{"formula": "GaAlBN3", "sg": "P3m1", "case": "at 4.5 GPa", "xc": "PBE", "calculated band gap [eV]": 3.32}
{"formula": "monoclinic Ti2TaNbN4", "sg": "P2/m", "case": "at a pressure of 4 GPa", "xc": "PBE", "volume [Å3/atom]": 10.1}
{"formula": "HfTaSe2Te2", "case": "nanosheet", "xc": "PBE", "mean nearest-neighbour distance [angstrom]": 2.699, "thickness between the outermost atoms [angstrom]": 3.443, "length of lattice vector a [angstrom]": 3.724, "b [angstrom]": 6.456, "mean distance between the tantalum site and the 6 closest atoms [angstrom]": 2.728}
{"formula": "tetragonal Zr2GeO6", "sg": "I4/mmm", "xc": "SCAN", "calculated min. direct gap [eV]": 0.714}
{"formula": "RuNi", "sg": "P4/mmm", "xc": "PBEsol", "volume [Å3/atom]": 11.9}
{"formula": "tetragonal SnSi4Ge5", "sg": "I-4m2", "xc": "GFN1-xTB (tight binding)", "frequency of the lowest Γ-point optical mode (negative values denote imaginary frequencies) [cm⁻¹]": 38.37}
{"formula": "hexagonal LaFe3Ni2Ga", "sg": "P63/mmc", "xc": "PBE", "length of lattice vector a [angstrom]": 4.902, "lattice parameter c [angstrom]": 19.95}
{"formula": "HfZr2SnSe8", "sg": "Cm", "case": "on the lattice of HfZr2SnS8", "xc": "r²SCAN+D3(BJ)", "mean density of states in a window of roughly ±0.4 eV centred on EF [states/eV per atom]": 0.101}
{"formula": "monoclinic SnSiO4", "sg": "P21", "xc": "PBEsol", "hole effective mass mh* harmonically averaged over directions [m_e]": 4.427}
{"formula": "GeHfCSn", "sg": "Pmm2", "xc": "PBE", "volume [Å3/atom]": 21.1}
{"formula": "monoclinic ScBAs2", "sg": "Cm", "xc": "PBE", "heat of formation [eV/atom]": -0.40}
{"formula": "cubic Zr4Co7Ge6", "sg": "Im-3m", "case": "uniaxially strained by +1.5% along [001]", "xc": "MACE-MPA-0 (machine-learned potential)", "volume [Å3/atom]": 14.7}